hybrid DFT (HSE06) predicts that trigonal BaZrWO₆ (P312) has a formation energy of -2.91 eV per atom. vdW-DF-cx predicts that tetragonal SrCaLa₂Au (P4/mmm) (remark: doubtful: it includes the strain energy of another functional's geometry) has a formation energy of -0.10 eV per atom. vdW-DF-cx gives tetragonal AgHg₂GaSe₄ (I4̄2m) (remark: doubtful: it includes the strain energy of another functional's geometry) a formation energy of -0.32 eV per atom. hybrid DFT (HSE06) predicts that RuNi4Al5 (P4/mmm) (remark: doubtful: it includes the strain energy of another functional's geometry) has a formation energy of -0.76 eV per atom. hybrid DFT (HSE06) gives rhombohedral Mg₂Cd₃SeTe₄ (R3m) a formation energy of -0.81 eV per atom. DFT-LDA predicts that tetragonal CaZnGeSe₄ (I4̄) has a formation energy of -0.79 eV per atom. DFT (PBEsol) gives orthorhombic Y₂Pt₂Au (Immm) a formation energy of -1.05 eV per atom. DFT (r2SCAN) gives tetragonal Nb₃Rh₂Pt (P4/mmm) a formation energy of -0.54 eV per atom. DFT-LDA gives rhombohedral Sn₅ZnS₃Se₃ (R3) (remark: doubtful: it includes the strain energy of another functional's geometry) a formation energy of -0.27 eV per atom. r2SCAN+SOC gives orthorhombic Ba₂AlAu (Amm2) a formation energy of -0.51 eV per atom. DFT (r2SCAN) gives monoclinic Ba₂Ca₂SiGeS₈ (Pm) a formation energy of -1.76 eV per atom. SevenNet-l3i5 (machine-learned potential) gives HfCr2SiC4 (P3m1) a formation energy of 0.12 eV per atom.